As measured, CdAs2 (tetragonal, I4122) at ambient pressure has a = 7.954, c = 4.678 Å (300 K) and a density of 5.88 g/cm³.
Q: What does GGA-PBEsol give for CdAs₂ (I4₁22) (P = 1.5 GPa)?
A: The a-axis lattice constant is 7.849 angstrom, the length of lattice vector c is 4.655 angstrom, the ρ is 6.074 g/cc, the mean nearest-neighbour distance is 2.520 angstrom, the smallest first-neighbour distance of arsenic is 2.449 angstrom and the longest As bond length in the first coordination shell is 2.663 angstrom.

Q: What does MACE-MPA-0 (machine-learned potential) give for Hf₃Fe₂Ni (P4/mmm)?
A: The formation energy per atom is -0.36 eV per atom.

In the lab, La2Te3 (I-43d) shows a band gap of 1.4 eV.
Task: estimate the HSE result for La₂Te₃ (R3̄c).
Answer: computed band gap 2.28 eV

Q: What does GGA-PBEsol give for ZrVW₄ (F4̄3m) (remark: without LO-TO splitting)?
A: The highest optical phonon frequency at Γ is 292 cm^-1.